theta-aluminium oxide in C2/m, Mg-H pair (Mg_Al–H_i), charge -1, spin 1/2, on the Al site with 6 O at a mean 1.93 Å, about C1 symmetry, nucleus: O with 3 Al at 1.77 to 1.87 Å, 2.26 Å from the atom with the most spin
functional: DD-PBE0 on HSE06 geometries
remark: this charge is never the stable one
isotropic hyperfine interaction with the oxygen-17 nucleus: -33.8 MHz
¹⁷O dipolar hyperfine coupling T (A∥ = a_iso + 2T): -5.54 MHz
¹⁷O quadrupole coupling constant: 3.07 MHz
Voronoi spin population of the atom: 0.031 electrons

tetragonal strontium titanium oxide in I4/mcm, Na-Sc pair (Na_Sr–Sc_Ti), charge -1, spin 1/2, about C1 symmetry, nucleus: O with 2 Ti at 2.05 to 2.07 Å, 1 Na at 2.74 Å and 2 Sr at 2.74 to 2.81 Å, with the most spin
functional: r²SCAN on HSE06 geometries
remark: this charge is never the stable one; some of the distortion may be the host's own; in a test radical the isotropic part was over 25% off the all-electron value
isotropic hyperfine interaction with the oxygen-17 nucleus: -70.5 MHz
¹⁷O dipolar hyperfine coupling T (A∥ = a_iso + 2T): -89.7 MHz

monoclinic zirconium oxide in P2_1/c, La-Nb pair (La_Zr–Nb_Zr), charge -1, spin 1/2, about C1 symmetry, nucleus: O with 3 Zr at 2.08 to 2.35 Å, 1 Nb at 2.25 Å and 1 O at 2.39 Å, 2.25 Å from the atom with the most spin
functional: DFT-HSE06
isotropic hyperfine interaction with the oxygen-17 nucleus: 0.06 MHz
¹⁷O dipolar hyperfine coupling T (A∥ = a_iso + 2T): -3.03 MHz
Voronoi spin population of the atom: 0.027 electrons
p-projected spin magnetization within the atom's PAW sphere: 0.005 electrons

tetragonal germanium oxide, Mn-for-Ge substitution, charge 0, spin 3/2, about D2h symmetry, nucleus: O with 3 Ge at 1.88 to 1.91 Å, 3.93 Å from the atom with the most spin, mean of 8 alike
functional: DFT-HSE06
isotropic hyperfine interaction with the oxygen-17 nucleus: -0.31 MHz
¹⁷O dipolar hyperfine coupling T (A∥ = a_iso + 2T): -0.24 MHz
¹⁷O quadrupole coupling constant: 8.02 MHz
asymmetry of the EFG tensor: 0.08
Voronoi spin population of the atom: 0.001 electrons
p-projected spin magnetization within the atom's PAW sphere: 0.001 electrons

rutile (titania), Cr-for-Ti substitution, charge +1, spin 1/2, about C1 symmetry, nucleus: O with 1 Cr at 1.84 Å and 2 Ti at 2.00 to 2.07 Å, 1.84 Å from the atom with the most spin
functional: DD-PBE0 on HSE06 geometries
isotropic hyperfine interaction with the oxygen-17 nucleus: 3.29 MHz
¹⁷O dipolar hyperfine coupling T (A∥ = a_iso + 2T): -8.34 MHz
¹⁷O quadrupole coupling constant: -3.02 MHz
Voronoi spin population of the atom: 0.001 electrons

ordered Hf0.5Zr0.5O2 in Pc, Si-O pair (Si_Hf–O_i), polar orthorhombic phase, Hf and Zr in alternate (001) planes, charge -1, spin 1/2, about C1 symmetry, nucleus: O with 1 O at 1.98 Å, 1 Hf at 2.04 Å and 2 Zr at 2.16 to 2.20 Å, 1.98 Å from the atom with the most spin
functional: r²SCAN on HSE06 geometries
remark: this charge is never the stable one; in a test radical the isotropic part was over 25% off the all-electron value
isotropic hyperfine interaction with the oxygen-17 nucleus: -83.7 MHz
¹⁷O dipolar hyperfine coupling T (A∥ = a_iso + 2T): -74.0 MHz

bixbyite indium sesquioxide, Ir-for-In substitution, charge +2, spin 1, on the In site with 6 O at a mean 2.18 Å, about Ci symmetry, nucleus: O with 1 Ir at 1.91 Å and 3 In at 2.27 to 2.40 Å, 1.91 Å from the atom with the most spin, mean of 2 alike
functional: r²SCAN on HSE06 geometries
remark: in a test radical the isotropic part was over 25% off the all-electron value
isotropic hyperfine interaction with the oxygen-17 nucleus: -15.2 MHz
¹⁷O dipolar hyperfine coupling T (A∥ = a_iso + 2T): 9.09 MHz

zircon (ZrSiO4), Al-for-Si substitution, charge +1, spin 1, about C2 symmetry, nucleus: O with 1 Si at 1.63 Å and 2 Zr at 2.15 to 2.28 Å, 2.78 Å from the atom with the most spin, mean of 2 alike
functional: r²SCAN on HSE06 geometries
remark: a lower, rearranged state exists; in a test radical the isotropic part was over 25% off the all-electron value
isotropic hyperfine interaction with the oxygen-17 nucleus: -3.28 MHz
¹⁷O dipolar hyperfine coupling T (A∥ = a_iso + 2T): -4.02 MHz